formula & system & theory & remark & result \\
\hline
F diffusion along the Σ3 (111)[1-10] symmetric tilt grain boundary in fcc Rh & - & RPBE & the same calculation in r2SCAN missed its lab check & E$_{m}$ of the substitutional F–Rh vacancy pair along [1$\bar{1}$0] 1.64 eV; E$_{m}$ of the substitutional F–Rh vacancy pair along [11$\bar{2}$] 1.64 eV; barrier to interstitial diffusion of F along [1$\bar{1}$0] 0.68 eV; barrier to interstitial diffusion of F along [11$\bar{2}$] 0.68 eV \\
α-quartz SiO$_{2}$(0001) with 9.7 geminal SiOH/nm² & band of the O-H stretch of hydrogen-bonded OH bonded to Si (the higher in wavenumber of 2 such; one mode per cell) at the reacting site before the step O-H* + SiMe3(NMe2) → O-SiMe3* + HNMe2, cell covering 1.4 square nanometres & r²SCAN+rVV10 & not checked against measurements & IR band intensity per simulation cell (electric field along the surface normal) 0.0 km/mol \\